DFT results

NASICON-type AgTi₂P₃O₁₂ was studied in r²SCAN+rVV10, where its ρ equals 3.52 g/cc, its ΔE vs. competing phases equals -23 meV per atom and its atomisation energy per atom equals 5.82 eV per atom.

Within r2SCAN meta-GGA, Li2PdH4 (P42/mnm) is found to have a ρ of 3.14 g/cc and a ΔE vs. competing phases of 30 meV per atom.

Cd₅K₃₄SiO₂₄ (#157) was studied in r2SCAN meta-GGA, where its ρ equals 3.01 g/cc, its ΔE vs. competing phases equals 20 meV per atom and its atomisation energy per atom equals 3.05 eV per atom.

Be₃ZnTe₄ (#121) was studied in r2SCAN meta-GGA, where its ρ equals 5.21 g/cc, its ΔE vs. competing phases equals 10 meV per atom and its atomisation energy per atom equals 3.22 eV per atom.

Within r²SCAN+rVV10, MgZrRhTl (F-43m) is found to have a ρ of 9.72 g/cc, a ΔE vs. competing phases of 145 meV per atom and an atomisation energy per atom of 4.33 eV per atom.

Within r²SCAN+rVV10, NbRbBr₃Cl₃ (#146) is found to have a ρ of 3.71 g/cc, a ΔE vs. competing phases of 15 meV per atom and an atomisation energy per atom of 3.54 eV per atom.

Within r²SCAN+rVV10, ZnC2N4H2 (Pnnm) is found to have a ρ of 2.64 g/cc, a ΔE vs. competing phases of 144 meV per atom and an atomisation energy per atom of 4.61 eV per atom.

Within r2SCAN meta-GGA, GaHgF₄ (#2) is found to have a ρ of 6.23 g/cc, a ΔE vs. competing phases of 17 meV per atom and an atomisation energy per atom of 3.51 eV per atom.